DFT results

We ran DFT-r2SCAN on a Ga atom (bonded to 5 O; to 4 O without the defect; 2.68 Å from the defect) at an O vacancy (charge +2; the missing O was bonded to 1 In, 1 Ga and 2 Zn; nearest metals Zn at 1.8 Å, In at 2.1 Å, Zn at 2.5 Å, Ga at 2.7 Å and Zn at 3.1 Å) in a-In–Ga–Zn–O with cation ratio In:Ga:Zn = 2:1:3 (remark: such values missed their lab check; a learned potential made the glass; includes a lasting rearrangement of the glass) and found that its gallium-71 quadrupolar coupling C_Q is 24.1 MHz and its quadrupole asymmetry parameter η is 0.62.
When the gas-phase dissociative ionization e⁻ + ZnMe(SMe) → Zn(SMe) + CH3⁺ + 2 e⁻ is calculated with CCSD(T)//ωB97X-D3(BJ) (remark: not checked against measurements), the reaction threshold energy from thermochemistry at 0 K is 13.00 eV.
We ran RPBE//rev-vdW-DF2 on the dissociation of adsorbed Mo(NH2)F into adsorbed Mo(NH2) and F on Mo/N-terminated β-Mo2N(001) (remark: this method puts whole depositions too far uphill) and found that its energy of reaction with all species adsorbed separately is 0.80 eV.
We ran DFT-r2SCAN on an In atom (neighbours O at 2.10, 2.17, 2.19, 2.21, 2.25 and 2.34 Å; nearest metal Ga at 2.97 Å; 4.35 Å from the defect) at an O vacancy (charge +1; the missing O was bonded to 1 Ga and 2 Zn; nearest metals Ga at 1.7 Å, Zn at 2.1 Å, Zn at 2.4 Å, Ga at 3.2 Å and Ga at 3.4 Å) in amorphous-phase InGaZnO4 (remark: a learned potential made the glass; it may ionize in a larger cell; this form is never the stable one in HSE06) and found that its local s spin magnetization inside the PAW sphere is 0.002 electrons, its spin-up minus spin-down p occupancy of the atom's PAW sphere is 0.000 electrons and its d component of the site-projected spin magnetisation (PAW sphere) is 0.000 electrons.